Crystal; Symmetry; Functional; Result
Ge3Se4; C2/m; HSE06; density of states within about 0.2 eV of the Fermi level 0.294 states/eV per atom
C40 tantalum digermanide; -; PBEsol; "density of states within about 0.2 eV of the Fermi level 0.365 states/eV per atom; shear modulus (Hill average) 117.0 GPa; Young's modulus (Hill average) 284.2 GPa; elastic constant C11 303.8 GPa; elastic constant C12 82.16 GPa; elastic constant C13 78.37 GPa"